According to DFT (r2SCAN), the antimony orthophosphate(010) surface [P21/m] (thickness t = 18.2 Å) has a calculated smallest direct gap of 4.246 eV.
At the DFT-PBE level, a sheet of HfZrS2Se2 [Cm] (2 layers) shows a calculated smallest direct gap of 0.551 eV.
According to DFT (LDA), GeSb2Se2Te2 [R3m] has a calculated smallest direct gap of 0.329 eV.
According to DFT-PBEsol, baddeleyite titanium(IV) oxide has a calculated smallest direct gap of 2.313 eV. Experiment gives TiO2 (anatase, I41/amd) a smallest direct gap of 3.5 eV.